First-principles data

formula	case	theory	remark	result
initially bare amorphous InGaZnO4, after adsorbing 6.9 H per nm²	reaction 1/2 H2(g) → H(surface), 1.16 nm² cell	r2SCAN+rVV10	not checked against measurements; a rebuilt layer, which a real surface needn't reach; one patch of a glass that a learned potential made	mean reaction energy (from zero up to this coverage) -0.52 eV; mean reaction energy (from 5.2 per nm² up to this coverage) -0.23 eV
TiN(111), with a full layer of O in the places of the next N, after adsorbing 3.2 F per nm²	reaction F(g) → F(surface), 0.93 nm² cell	rev-vdW-DF2//r2SCAN+rVV10	not checked against measurements; a rebuilt layer, which a real surface needn't reach	mean reaction energy (from zero up to this coverage) -5.10 eV
bare Ni(100) following sulfur adsorption, 4.2 × 10¹⁴ cm⁻² S added	reaction H2S(g) → S(surface) + H2(g), 0.96 nm² surface cell	rev-vdW-DF2//r2SCAN+rVV10	r2SCAN+rVV10 missed its lab check; its electronic state is in doubt	mean reaction energy (from zero up to this coverage) -2.78 eV
initially bare CoSi2(111), ending in a Si-Co-Si trilayer, after adsorbing 16.4 F per nm²	reaction F(g) → F(surface), 1.10 nm² surface cell	RPBE//r2SCAN+rVV10	not checked against measurements; a rebuilt layer, which a real surface needn't reach; r2SCAN+rVV10's magnetism here may be an artefact	mean reaction energy (from zero up to this coverage) -4.61 eV
initially bare Si0.5Ge0.5(100), with buckled dimers (p(2×2)), after adsorbing 8.2 F per nm²	reaction 1/2 F2(g) → F(surface), 1.23 nm² surface cell	(RPA+rSE)@PBEsol//r2SCAN+rVV10	r2SCAN+rVV10 missed its lab check on metals; a rebuilt layer, which a real surface needn't reach; one random arrangement of the alloy	mean reaction energy (from zero up to this coverage) -4.44 eV
bare Pt(111) following iodine adsorption, 1.2 × 10¹⁴ cm⁻² I added	reaction I(g) → I(surface), 0.80 nm² surface cell	RPBE//r2SCAN+rVV10	r2SCAN+rVV10 missed its lab check; r2SCAN+rVV10's magnetism here may be an artefact	mean reaction energy (from zero up to this coverage) -2.17 eV
bare Cu(110) following sulfur adsorption, 11.2 × 10¹⁴ cm⁻² S added	reaction S(g) → S(surface), 0.72 nm² surface cell	rev-vdW-DF2//r2SCAN+rVV10	r2SCAN+rVV10 missed its lab check; a rebuilt layer, which a real surface needn't reach	mean reaction energy (from zero up to this coverage) -4.22 eV
originally adsorbate-free Ge(100) with buckled dimer rows in p(2×2) order, with 12.5 N nm⁻² added by adsorption	reaction N(g) → N(surface), 1.28 nm² surface cell	RPBE//r2SCAN+rVV10	r2SCAN+rVV10 missed its lab check on metals; a rebuilt layer, which a real surface needn't reach	mean reaction energy (from zero up to this coverage) -4.59 eV
AlN(10-10), with one NH2 on each top Al and one H on each top N, after replacing 4.3 NH2 per nm² by F	reaction NH2(surface) + 1/2 F2(g) → F(surface) + 1/2 N2(g) + H2(g), 0.93 nm² surface cell	HSE06//r2SCAN+rVV10	not checked against measurements	mean reaction energy (from zero up to this coverage) -3.18 eV
initially bare Mo(100), after adsorbing 20.2 F per nm²	reaction HF(g) → F(surface) + 1/2 H2(g), 0.79 nm² cell	RPBE//r2SCAN+rVV10	r2SCAN+rVV10 missed its lab check; a rebuilt layer, which a real surface needn't reach; r2SCAN+rVV10's magnetism here may be an artefact	mean reaction energy (from zero up to this coverage) -0.64 eV
O adsorbed on clean diamond C(100)-2×1 with unbuckled dimers, 23.7 atoms/nm²	reaction O(g) → O(surface), 1.01 nm² surface cell	rev-vdW-DF2//r2SCAN+rVV10	r2SCAN+rVV10 missed its lab check on metals; a rebuilt layer, which a real surface needn't reach; r2SCAN+rVV10's magnetism here may be an artefact	mean reaction energy (from zero up to this coverage) -5.56 eV
initially bare β-Si3N4(10-10), after adsorbing 4.5 Cl per nm²	reaction HCl(g) → Cl(surface) + 1/2 H2(g), 1.32 nm² cell	r2SCAN+rVV10	not checked against measurements; a rebuilt layer, which a real surface needn't reach	mean reaction energy (from zero up to this coverage) -1.67 eV
rearranged form of hydroxylated hexagonal La2O3(0001), with OH, after replacing 5.0 OH per nm² by F	reaction OH(surface) + 1/2 F2(g) → F(surface) + 1/2 O2(g) + 1/2 H2(g), 1.20 nm² cell	RPBE//r2SCAN+rVV10	not checked against measurements	mean reaction energy (from zero up to this coverage) -1.24 eV
bare Ag(100) following chlorine adsorption, 18.1 × 10¹⁴ cm⁻² Cl added	reaction HCl(g) → Cl(surface) + 1/2 H2(g), 1.33 nm² surface cell	rev-vdW-DF2//r2SCAN+rVV10	r2SCAN+rVV10 missed its lab check; a rebuilt layer, which a real surface needn't reach	mean reaction energy (from zero up to this coverage) -0.38 eV
initially clean rutile TiO2(110) with 1.7 O atoms per nm² each replaced by 2 F atoms	reaction O(surface) + 2 HF(g) → 2 F(surface) + H2O(g), 1.15 nm² surface cell	r2SCAN+rVV10	not checked against measurements; a rebuilt layer, which a real surface needn't reach; sensitive to the slab's thickness	mean reaction energy (from zero up to this coverage) -1.99 eV; mean reaction energy (from 0.9 per nm² up to this coverage) -1.92 eV
originally pristine α-quartz SiO2(0001) siloxane surface that has adsorbed 7.0 HCl per square nanometer	reaction HCl(g) → HCl(surface, split or whole), 1.44 nm² surface cell	rev-vdW-DF2//r2SCAN+rVV10	not checked against measurements; a rebuilt layer, which a real surface needn't reach	mean reaction energy (from zero up to this coverage) -0.60 eV; mean reaction energy (from 4.9 per nm² up to this coverage) -0.20 eV
hydroxylated bixbyite Y2O3(111), with 3.1 bridging OH per nm², after replacing 3.1 OH per nm² by Cl	reaction OH(surface) + HCl(g) → Cl(surface) + H2O(g), 1.94 nm² cell	rev-vdW-DF2//r2SCAN+rVV10	not checked against measurements	mean reaction energy (from zero up to this coverage) -0.65 eV; mean reaction energy (from 2.1 per nm² up to this coverage) -0.30 eV
bare Ru(0001) following nitrogen adsorption, 11.9 × 10¹⁴ cm⁻² N added	reaction 1/2 N2(g) → N(surface), 0.76 nm² surface cell	RPBE//r2SCAN+rVV10	r2SCAN+rVV10 missed its lab check; a rebuilt layer, which a real surface needn't reach	mean reaction energy (from zero up to this coverage) 0.19 eV; mean reaction energy (from 7.9 per nm² up to this coverage) 0.99 eV
clean monoclinic HfO2(-111) surface after O-to-S exchange at 0.8 sites per nm²	reaction O(surface) + H2S(g) → S(surface) + H2O(g), 1.31 nm² surface cell	rev-vdW-DF2//r2SCAN+rVV10	not checked against measurements	mean reaction energy (from zero up to this coverage) -0.34 eV
initially clean w-ZnO(10-10) after exchanging 0.7 O per nm² for 2 Br each	reaction O(surface) + Br2(g) → 2 Br(surface) + 1/2 O2(g), 1.34 nm² surface cell	HSE06//r2SCAN+rVV10	not checked against measurements	mean reaction energy (from zero up to this coverage) -0.99 eV
bare InP(110) following chlorine adsorption, 8.2 × 10¹⁴ cm⁻² Cl added	reaction Cl(g) → Cl(surface), 1.47 nm² surface cell	r2SCAN+rVV10	this method missed its lab check on metals; a rebuilt layer, which a real surface needn't reach	mean reaction energy (from zero up to this coverage) -3.12 eV
initially bare Ir(111), after adsorbing 3.9 I per nm²	reaction I(g) → I(surface), 0.76 nm² cell	RPBE//r2SCAN+rVV10	r2SCAN+rVV10 missed its lab check	mean reaction energy (from zero up to this coverage) -2.20 eV
hydroxylated α-Al2O3(0001), with 15.3 bridging OH per nm², after replacing 15.3 OH per nm² by Cl	reaction OH(surface) + 1/2 Cl2(g) → Cl(surface) + 1/2 O2(g) + 1/2 H2(g), 1.37 nm² cell	RPBE//r2SCAN+rVV10	not checked against measurements; a rebuilt layer, which a real surface needn't reach	mean reaction energy (from zero up to this coverage) 1.74 eV
fluorinated bixbyite In2O3(111) with 3.4 bridging F per nm², after 1.7 O per nm² were each swapped for 2 F	reaction O(surface) + F2(g) → 2 F(surface) + 1/2 O2(g), 1.78 nm² surface cell	r2SCAN+rVV10	not checked against measurements	mean reaction energy (from zero up to this coverage) -4.72 eV
bare RuAl(110) following oxygen adsorption, 12.0 × 10¹⁴ cm⁻² O added	reaction 1/2 O2(g) → O(surface), 1.00 nm² surface cell	r2SCAN+rVV10	this method missed its lab check; a rebuilt layer, which a real surface needn't reach; r2SCAN+rVV10's magnetism here may be an artefact; this coverage is unstable against its neighbours, or a lower structure was missed	mean reaction energy (from zero up to this coverage) -3.69 eV; mean reaction energy (from 8.0 per nm² up to this coverage) -3.56 eV
H-terminated Si(111) (one H per top Si atom) with 7.8 H per nm² replaced by Br	reaction H(surface) + HBr(g) → Br(surface) + H2(g), 1.15 nm² surface cell	RPBE//r2SCAN+rVV10	r2SCAN+rVV10 missed its lab check on metals	mean reaction energy (from zero up to this coverage) -0.47 eV; mean reaction energy (from 5.2 per nm² up to this coverage) -0.28 eV
initially clean MgO(100) with 5.7 adsorbed HCl molecules per nm²	reaction HCl(g) → HCl(surface, split or whole), 1.41 nm² surface cell	RPBE//r2SCAN+rVV10	not checked against measurements; a rebuilt layer, which a real surface needn't reach	mean reaction energy (from zero up to this coverage) -0.74 eV; mean reaction energy (from 2.8 per nm² up to this coverage) -0.61 eV
m-ZrO2(-111), clean before modification, with 1.5 O nm⁻² converted to 2 Br each	reaction O(surface) + Br2(g) → 2 Br(surface) + 1/2 O2(g), 1.33 nm² surface cell	RPBE//r2SCAN+rVV10	not checked against measurements	mean reaction energy (from zero up to this coverage) 0.17 eV
bare Al(110) following bromine adsorption, 2.2 × 10¹⁴ cm⁻² Br added	reaction Br(g) → Br(surface), 0.90 nm² surface cell	RPBE//r2SCAN+rVV10	r2SCAN+rVV10 missed its lab check	mean reaction energy (from zero up to this coverage) -2.89 eV
bare W(110) following fluorine adsorption, 21.2 × 10¹⁴ cm⁻² F added	reaction F(g) → F(surface), 0.85 nm² surface cell	r2SCAN+rVV10	this method missed its lab check; a rebuilt layer, which a real surface needn't reach	mean reaction energy (from zero up to this coverage) -4.75 eV
initially clean NiSi(010) (Pnma setting, b the shortest axis) after adsorption of 28.3 H/nm²	reaction 1/2 H2(g) → H(surface), 1.13 nm² surface cell	r2SCAN+rVV10	not checked against measurements; a rebuilt layer, which a real surface needn't reach; the starting surface has a lower form	mean reaction energy (from zero up to this coverage) -0.15 eV; mean reaction energy (from 21.3 per nm² up to this coverage) 0.12 eV
bare NiAl(110) following nitrogen adsorption, 8.7 × 10¹⁴ cm⁻² N added	reaction NH3(g) → N(surface) + 3/2 H2(g), 0.92 nm² surface cell	r2SCAN+rVV10	this method missed its lab check; a rebuilt layer, which a real surface needn't reach; r2SCAN+rVV10's magnetism here may be an artefact; this coverage is unstable against its neighbours, or a lower structure was missed	mean reaction energy (from zero up to this coverage) 0.57 eV